First-principles data

Task: estimate the harmonic transition-state theory on r²SCAN+rVV10//rev-vdW-DF2 result for Al(CH3CH(CH2)CH3)Br2* → Al(CH3CH(CH2)CH3)Br* + Br* on the Al-terminated Al3Ta(110) surface (remark: the same calculation in rev-vdW-DF2 missed its lab check on barriers).
Answer: log10 of the forward rate constant in s⁻¹ (200 °C) 8.7, log10 of the forward rate constant in s⁻¹ (300 °C) 9.4, log10 of the forward rate constant in s⁻¹ (400 °C) 9.8, log10 of the backward rate constant in s⁻¹ (300 °C, per site at unit coverages) 12.2 and log10 of the reaction probability per collision from the gas (300 °C) 0.0

Task: estimate the harmonic transition-state theory on RPBE//rev-vdW-DF2 result for dissociation of adsorbed CH2CH into C2H2* and H* on Si-terminated NiSi2(111).
Answer: log10 of the forward rate constant in s⁻¹ (200 °C) -3.5, log10 of the forward rate constant in s⁻¹ (300 °C) -0.8, log10 of the forward rate constant in s⁻¹ (400 °C) 1.0 and log10 of the backward rate constant in s⁻¹ (300 °C, per site at unit coverages) 5.0

Q: What does harmonic transition-state theory on RPBE//rev-vdW-DF2 give for the reaction CH3NCH2* → CH2NCH2* + H* on N/Ti-terminated TiN(100)?
A: The log10 of the forward rate constant in s⁻¹ (200 °C) is 1.6, the log10 of the forward rate constant in s⁻¹ (300 °C) is 3.3, the log10 of the forward rate constant in s⁻¹ (400 °C) is 4.6, the log10 of the backward rate constant in s⁻¹ (300 °C, per site at unit coverages) is 10.5 and the log10 of the reaction probability per collision from the gas (300 °C) is -11.5.

Task: estimate the harmonic transition-state theory on RPBE//rev-vdW-DF2 result for the reaction Mo((CH3)3CN)2(N(CH3)2)2* → Mo(CH3C(CH2)(CH3)N)((CH3)3CN)(N(CH3)2)2* + H* on Mo(110) precovered with 9.1 O per nm² (1.75 nm² cell) (remark: the layer rearranges into a higher form than its reference, and a lower one may exist; may be too fast, as any rise to the separated fragments isn't counted; the reactant is unbound in this method, so this means little).
Answer: log10 of the forward rate constant in s⁻¹ (200 °C) -1.4, log10 of the forward rate constant in s⁻¹ (300 °C) 1.1 and log10 of the forward rate constant in s⁻¹ (400 °C) 2.9

Task: estimate the harmonic transition-state theory on optB88-vdW//rev-vdW-DF2 result for splitting of Al(CH3)3Br* into co-products Al(CH3)2Br* and CH3* on the (110) face of tungsten (remark: the same calculation in rev-vdW-DF2 missed its lab check on barriers; a bond is so stretched that an adsorbate may be little more than its pieces; a reactant or product has no intact minimum).
Answer: log10 of the forward rate constant in s⁻¹ (200 °C) 12.3, log10 of the forward rate constant in s⁻¹ (300 °C) 12.3 and log10 of the forward rate constant in s⁻¹ (400 °C) 12.4

Q: What does harmonic transition-state theory on rev-vdW-DF2 give for AlHF(ads) → AlF(ads) + H(ads) on RhAl(110) with mixed Al/Rh termination (remark: this method missed its lab check on barriers; a bond is so stretched that an adsorbate may be little more than its pieces)?
A: The log10 of the forward rate constant in s⁻¹ (200 °C) is 13.0, the log10 of the forward rate constant in s⁻¹ (300 °C) is 13.1 and the log10 of the forward rate constant in s⁻¹ (400 °C) is 13.1.

Q: What does harmonic transition-state theory on RPBE//rev-vdW-DF2 give for the reaction ScI3* + AlI2* → AlI3* + ScI2* on Al/Sc-terminated Al3Sc(111) (remark: the barrier may be too low, as DFT didn't follow the whole path; a lower minimum lies just before the saddle)?
A: The log10 of the forward rate constant in s⁻¹ (200 °C, per site at unit coverages) is 5.9, the log10 of the forward rate constant in s⁻¹ (300 °C, per site at unit coverages) is 7.2 and the log10 of the forward rate constant in s⁻¹ (400 °C, per site at unit coverages) is 7.9.

Task: estimate the harmonic transition-state theory on RPBE//rev-vdW-DF2 result for the reaction HF* + O* → OH* + F* on Co(0001) (remark: a lower minimum lies just before the saddle).
Answer: log10 of the forward rate constant in s⁻¹ (200 °C, per site at unit coverages) 10.5, log10 of the forward rate constant in s⁻¹ (300 °C, per site at unit coverages) 10.6 and log10 of the forward rate constant in s⁻¹ (400 °C, per site at unit coverages) 10.6

Q: What does harmonic transition-state theory on r²SCAN+rVV10//rev-vdW-DF2 give for the SiCl2I* → SiClI* + Cl* step on the Si-terminated RhSi(011) slab (MnP prototype, axes b < a < c) (remark: the same calculation in rev-vdW-DF2 missed its lab check on barriers; the saddle has no imaginary mode on a rigid slab)?
A: The log10 of the forward rate constant in s⁻¹ (200 °C) is 11.8, the log10 of the forward rate constant in s⁻¹ (300 °C) is 11.9, the log10 of the forward rate constant in s⁻¹ (400 °C) is 12.0 and the log10 of the backward rate constant in s⁻¹ (300 °C, per site at unit coverages) is 5.8.

Q: What does harmonic transition-state theory on RPBE//rev-vdW-DF2 give for the reaction Hf(N(CH3)2)(NH3)* → Hf(NH3)* + N(CH3)2* on Hf/N-terminated HfN(100) (remark: the program warned about an electronic state)?
A: The log10 of the forward rate constant in s⁻¹ (200 °C) is 0.3, the log10 of the forward rate constant in s⁻¹ (300 °C) is 2.5, the log10 of the forward rate constant in s⁻¹ (400 °C) is 4.1 and the log10 of the backward rate constant in s⁻¹ (300 °C, per site at unit coverages) is 6.5.

Q: What does harmonic transition-state theory on optB88-vdW//rev-vdW-DF2 give for the reaction Ni(Me-amd)2* → Ni(Me-amd)* + Me-amd* on Ni-terminated δ-Ni2Si(100) (axes b < a < c) precovered with 6.4 CH3 per nm² (1.57 nm² cell, Me-amd: N,N'-dimethylacetamidinate) (remark: the same calculation in rev-vdW-DF2 missed its lab check on clean surfaces' barriers; the surface itself rearranges; the layer rearranges into a higher form than its reference, and a lower one may exist; the barrier may be too high, as the path starts above the reactants' lowest state; the saddle has no imaginary mode on a rigid slab; DFT didn't follow the whole path; the saddle is mainly another motion than the bond's breaking; may be too fast, as any rise to the separated fragments isn't counted)?
A: The log10 of the forward rate constant in s⁻¹ (200 °C) is 2.9, the log10 of the forward rate constant in s⁻¹ (300 °C) is 4.5 and the log10 of the forward rate constant in s⁻¹ (400 °C) is 5.7.

Q: What does harmonic transition-state theory on r²SCAN+rVV10//rev-vdW-DF2 give for the Langmuir–Hinshelwood step cyclo[CH(O)CH2CH2CHCHCH2CH2CH](a) + O(a) → cyclo[CCH2CH2CH(O)CHCH2CH2CH](a) + OH(a) over Ru(0001) (remark: the same calculation in rev-vdW-DF2 missed its lab check on barriers)?
A: The log10 of the forward rate constant in s⁻¹ (200 °C, per site at unit coverages) is 0.3, the log10 of the forward rate constant in s⁻¹ (300 °C, per site at unit coverages) is 2.6, the log10 of the forward rate constant in s⁻¹ (400 °C, per site at unit coverages) is 4.2 and the log10 of the backward rate constant in s⁻¹ (300 °C, per site at unit coverages) is 4.6.

Q: What does harmonic transition-state theory on r²SCAN+rVV10//rev-vdW-DF2 give for the reaction Rh(C2H4)(Cp)* → Rh(C2H4)* + (Cp)* on Rh(111) (remark: the same calculation in rev-vdW-DF2 missed its lab check on barriers; DFT didn't follow the whole path; the slab's lower magnetic state isn't used)?
A: The log10 of the forward rate constant in s⁻¹ (200 °C) is 11.9, the log10 of the forward rate constant in s⁻¹ (300 °C) is 12.1, the log10 of the forward rate constant in s⁻¹ (400 °C) is 12.2 and the log10 of the backward rate constant in s⁻¹ (300 °C, per site at unit coverages) is 8.9.

Task: estimate the harmonic transition-state theory on r²SCAN+rVV10//rev-vdW-DF2 result for the reaction Al(Me-amd)(CH3)2* → Al(CH3)2* + Me-amd* on Ni(111) (Me-amd: N,N'-dimethylacetamidinate) (remark: the same calculation in rev-vdW-DF2 missed its lab check on barriers).
Answer: log10 of the forward rate constant in s⁻¹ (200 °C) 9.6, log10 of the forward rate constant in s⁻¹ (300 °C) 10.2, log10 of the forward rate constant in s⁻¹ (400 °C) 10.7, log10 of the backward rate constant in s⁻¹ (300 °C, per site at unit coverages) 10.1 and log10 of the reaction probability per collision from the gas (300 °C) 0.0

Q: What does harmonic transition-state theory on rev-vdW-DF2 give for the reaction tmm* → CH2C(CH)CH2* + H* on Al-terminated RuAl(100) (tmm: trimethylenemethane) (remark: this method missed its lab check on barriers)?
A: The log10 of the forward rate constant in s⁻¹ (200 °C) is -2.1, the log10 of the forward rate constant in s⁻¹ (300 °C) is 0.5, the log10 of the forward rate constant in s⁻¹ (400 °C) is 2.4 and the log10 of the backward rate constant in s⁻¹ (300 °C, per site at unit coverages) is 5.6.

Task: estimate the harmonic transition-state theory on optB88-vdW//rev-vdW-DF2 result for HCl(ads) + O(ads) → OH(ads) + Cl(ads) on Si-terminated Mo5Si3(110) (remark: the same calculation in rev-vdW-DF2 missed its lab check on barriers).
Answer: log10 of the forward rate constant in s⁻¹ (200 °C, per site at unit coverages) 10.7, log10 of the forward rate constant in s⁻¹ (300 °C, per site at unit coverages) 10.8, log10 of the forward rate constant in s⁻¹ (400 °C, per site at unit coverages) 10.9 and log10 of the backward rate constant in s⁻¹ (300 °C, per site at unit coverages) 2.9